First-principles data

Q: What does PBEsol ΔSCF on r2SCAN+rVV10 geometries give for an N atom (in Cl2H3HfN2; bonded to H, N and Hf; accepting an H bond from O) of the adsorbed product of the step O-HfCl3* + N2H4 → O-HfCl2(NHNH2)* + HCl (earlier: HfCl4 binds at O-H and loses Cl as HCl) on (101) face of alpha-cristobalite SiO2 carrying 4.9 hydroxyls per square nanometre as single silanols (coverage 0.61 per nm²) (remark: its lab check passed, but had no case like this; the product may have lower forms)?
A: The EB(N 1s) (adsorbate-free surface E_vac = 0, calibrated to one experimental line) is 404.74 eV.